formula; space group; functional; bulk modulus B_0 [GPa]
rhombohedral Re3Si; R-3c, rhombohedral; DFT (PBEsol); 293
monoclinic Mn2W2O9; C2/c, monoclinic; DFT (r2SCAN); 88
Ba3Mn4Zn4As4Te5; P42/mmc; r2SCAN+rVV10; 50
rhombohedral ZnVO2; R-3m, rhombohedral; DFT (r2SCAN); 190
Ba13Nb6Mo10O48; C2; DFT (PBEsol); 197
rhombohedral MgZn4Fe2O8; R3m, rhombohedral; r2SCAN+U; 147
tetragonal FeCoGa2; P4/mmm, tetragonal; DFT (r2SCAN); 161
tetragonal Ti3W4B8; P4_2mc, tetragonal; DFT (PBEsol); 310
tetragonal Fr2HgO2; P4_2/mnm, tetragonal; DFT (r2SCAN); 15
orthorhombic Fe5GeSi4; P2_12_12_1, orthorhombic; DFT (r2SCAN); 186
monoclinic Mn2TiTe4; C2/m, monoclinic; DFT (r2SCAN); 50
Ti4B2N; C2/m; DFT (r2SCAN); 201
cubic In3AlBi4; P-43m, cubic; DFT (PBEsol); 37
Mn2V3O8; P63; r2SCAN+U; 141
YB3O6; P-1; r2SCAN+rVV10; 134
tetragonal Co8Ni6Pd3Cu11; P4/mmm, tetragonal; DFT (r2SCAN); 191
orthorhombic BiRuO4; Fdd2, orthorhombic; DFT (r2SCAN); 108
Mo3Mn3C; Fd-3m; DFT (PBEsol); 311
orthorhombic MnTh2N3; Immm, orthorhombic; DFT (PBEsol); 214
HfCuIn; F-43m; DFT (PBEsol); 118
Pd3Pb2As; Cmc21; DFT (r2SCAN); 98
CaSmNiFeO6; P-1; r2SCAN+U; 172
trigonal lanthanum oxyselenide (La2O2Se); P-3m1, trigonal; r2SCAN+rVV10; 101
orthorhombic Mn7SiO16; Cmmm, orthorhombic; r2SCAN+U; 258
Ba2CrRuO6; P63mc; DFT (r2SCAN); 125
Mn(NO3)2; Pa-3; r2SCAN+U; 34
tetragonal Ti2Mn2H; P4/mmm, tetragonal; DFT (r2SCAN); 100
tetragonal Ti3W5Ir2; P4/mmm, tetragonal; DFT (r2SCAN); 263
trigonal Ca2MgCdAs2Cl2; P3m1, trigonal; DFT (r2SCAN); 21
Na4CdO3; P-1; r2SCAN+rVV10; 60
MnPdPt; Pm; DFT (r2SCAN); 178
monoclinic Ca2TiTcO6; P2_1/c, monoclinic; DFT (r2SCAN); 191